Computed values

* Ti3Mo2Al (space group P4/mmm), at 8 GPa: DFT-PBEsol near-Fermi-level density of states (DOS, window half-width ≈ 0.2 eV) 0.997 states/eV per atom
* Ag₄Sb (space group C2/m): PET-MAD-S 1.6 (machine-learned potential) V/N 19.1 Å³ per atom
* Mn₃Pt (space group P4̄m2), +3% biaxial strain in the (100) plane: DFT-PBEsol c 3.864 Å, density 11.48 g/cm^3, mean nearest-neighbour distance 2.572 Å, min. Mn–1NN distance 2.560 Å, d_max from Mn to its first coordination shell 2.780 Å, ε⊥ (normal to the (100) plane) -2.487 %
* LiCoC₂O₆ (space group R3̄): DFT-r2SCAN compression modulus 95 GPa
* ScCuSO (space group R3m): EV93 calculated lowest direct bandgap 1.957 eV
* C₅H₅NTe₃ (space group P1̄), at 4.5 GPa: rVV10 d_max from N to its first coordination shell 1.385 Å, volume strain εV -16.99 %
* C₁₈H₈N₄O₂ (space group C2/m), at 4 GPa: HSE06+D3 (remark: doubtful) electron effective mass 1.18 m_0
* WPt₇ (space group Fm3̄m): DFT-PBEsol lowest optical phonon frequency at Γ (imaginary shown as negative) 38.63 cm-1
* LaFe2Zn2C (space group P4/mmm), on the lattice of LaRu2Zn2C: optB88-vdW magnetic moment per atom 0.55 μB per atom
* Ir₂Rh₃Ag (space group P3m1), +1.5% uniaxial strain along [0001]: PET-MAD-S 1.6 (machine-learned potential) V/N 14.6 Å³ per atom
* SrSnSb2O8 (space group C2/m): QSGW calculated lowest direct bandgap 5.114 eV
* B₆As₅Sb (space group Pm), -3% biaxial strain in the (100) plane: TASK electron effective mass 0.29 m_0
* Mg₂AlSbN₄ (space group Pmn2₁): DFT-r2SCAN electron effective mass 0.25 m_0
* BaVAs₂O₈ (space group C2/m), at 5 GPa: DFT-PBEsol magnetic moment per atom 0.08 μB per atom
* Zr₂BAs (space group Cmcm): DFT-PBEsol near-Fermi-level density of states (DOS, window half-width ≈ 0.2 eV) 0.398 states/eV per atom
* TiTe₃ (space group P4/mmm), +1% biaxial strain in the (110) plane: DFT-r2SCAN near-Fermi-level density of states (DOS, window half-width ≈ 0.2 eV) 0.498 states/eV per atom, Fermi-surface average of vF 7.714 10⁵ m/s, degree of spin polarisation around EF 47.58 %, largest local spin magnetic moment μ_spin 1.645 μB, ΔE vs. the undeformed cell 2.499 meV/atom, direction-averaged in-plane stress σip (positive for tension) 1.361 GPa